Calculated properties

With PBE0-D3(BJ)/SMD//B3LYP-D4 with 12 explicit outer waters, we obtain for the reaction [NbO(OH)3(H2O)2] + NH3 ⇌ [NbO(NH3)(OH)3(H2O)] + H2O in aqueous solution (remark: not checked against measurements, and ωB97M-V/SMD's mean absolute error on binding constants is 1.8 log units) a log10 of the equilibrium constant at 25 °C of 3.2.
With harmonic transition-state theory on RPBE//rev-vdW-DF2, we obtain for CH2C(O)CHNCH* → CH2C(O)CHNC* + H* on Cu(111) a log10 of the forward rate constant in s⁻¹ (200 °C) of 3.6, a log10 of the forward rate constant in s⁻¹ (300 °C) of 5.2, a log10 of the forward rate constant in s⁻¹ (400 °C) of 6.4 and a log10 of the backward rate constant in s⁻¹ (300 °C, per site at unit coverages) of 6.3.
Calculations on the band of the Ru-O stretch of O bonded to Mo and Ru (mixed with the skeletal bend at Mo bonded to Cl, two O and three Ru; Mo-Cl stretch of Cl bonded to Mo; the higher in wavenumber of 2 such; one mode per cell) at the reacting site after the step MoO2Cl2 → MoO2Cl* + Cl* on pristine Ru(0001) (1.0 nm² cell) with r2SCAN+rVV10 (remark: the product may have lower forms) yield a mean length of the stretching bonds of 2.071 Å, a Cartesian force constant between the bond's two atoms (along the bond) of 7.1 eV/Å² and a share of the named motion in the band of 55 %.
Calculations on SiFN(CH3)2(ads) → N(CH3)2(ads) + SiF(ads) on C49-TiSi2(021) (Si termination, a < c < b) with rev-vdW-DF2 (remark: this method missed its lab check) yield an activation barrier from the adsorbed reactant of 0.24 eV.
Calculations on a free pair of neutral tantalum atoms (lowest electronic state found, the interaction energy over the bare nuclei's repulsion) with scalar-relativistic r2SCAN (remark: not checked against measurements) yield a screening function (0.4 Å apart) of 0.0527, a screening function (0.45 Å apart) of 0.0413, a screening function (0.5 Å apart) of 0.0323, a screening function (0.6 Å apart) of 0.0197, a screening function (0.7 Å apart) of 0.0123 and a screening function (0.8 Å apart) of 0.00786.
With r2SCAN-D4//ωB97X-D3(BJ), we obtain for the gas-phase proton-transfer reaction Rh(CH2CHCH2)3 + HI → Rh(CH2CHCH2)2I + CH3CHCH2 (remark: the same calculation in ωB97M-V missed its lab check on activation energies) an activation enthalpy at 298 K (from separated reactants, singlet path) of 7.6 kJ/mol.
Calculations on an O vacancy near the interface of Al2O3 on 4H-SiC(0001) (0.5 Å into the amorphous Al2O3 from interface 2, the C face, (000-1), of 4H-SiC against Al2O3, at a site bonded to 1 Al + 1 C) with HISS (remark: one site in one model; includes a wider rearrangement of the stack; the carrier is trapped on other atoms nearby; not converged with the cell's size; the same calculation in HSE06 missed its lab check) yield an effective correlation energy U (charge 0) of 1.86 eV and an effective correlation energy U (charge -1) of -0.66 eV.
Calculations on a single B-for-W substitution 5.1 Å under the terminating Si plane of tetragonal WSi2(112) (B relaxes off the site) with rev-vdW-DF2 (remark: this method missed its lab check on pure metals) yield a substitution energy (B taken from gaseous BH3 minus 3/2 H2, W returned to solid W) of 3.34 eV.
Calculations on the gas-phase dissociative electron attachment e⁻ + AlCl2(Me-amd) → AlCl(Me-amd) + Cl⁻ (Me-amd: N,N'-dimethylacetamidinato) with r2SCAN-D4//ωB97X-D3(BJ) (remark: not checked against measurements) yield a thermochemical threshold energy at 0 K of 1.68 eV.
Calculations on the gas-phase reaction CoBr2 + SiH4 → CoHBr + SiH3Br with transition-state theory on ωB97M(2)//PBE0-D3(BJ) (remark: not checked against measurements; the saddle lies below the separated products; oxidative addition wasn't searched) yield a log10 of the rate per molecule in s⁻¹ under 100 Pa of the co-reactant (200 °C) of -5.3, a log10 of the rate per molecule in s⁻¹ under 100 Pa of the co-reactant (300 °C) of -3.7 and a log10 of the rate per molecule in s⁻¹ under 100 Pa of the co-reactant (400 °C) of -2.5.
With r2SCAN+rVV10, we obtain for H2O adsorbed on a full inhibitor layer of butylamine (bound by BuNH2 + OH* → C4H10N* + H2O; 4.2 per nm²) on a-HfO2 with an OH site density of 6.7 sites/nm² (1.19 nm² cell) (remark: one patch of a glass that a learned potential made) a shortest distance from the molecule's H to the surface's N of 1.58 Å, a shortest distance from the molecule's O to the surface's H of 1.63 Å, a shortest distance from the molecule's H to the surface's O of 2.23 Å, an elongation of the molecule's most stretched O-H bond on adsorption of 9 % and a net Bader charge of the adsorbed molecule of -0.07 e.
With transition-state theory on HSE06-D3(BJ)//r2SCAN+rVV10, we obtain for tricarbonyl(cycloheptatriene)molybdenum adsorbed on a full inhibitor layer of butylphosphonic acid (bound by BuPO3H2 + OH* → PC4H10O3* + H2O; 3.4 per nm²) on amorphous SiO2 with 4.1 OH per nm² (1.45 nm² cell, gas at 10 Pa) (remark: not checked against measurements; one patch of a glass that a learned potential made; the slab has a lower form; with estimated vibrations) a log10 of the equilibrium fractional coverage by the intact molecule, ignoring reactions (250 °C) of -8.4.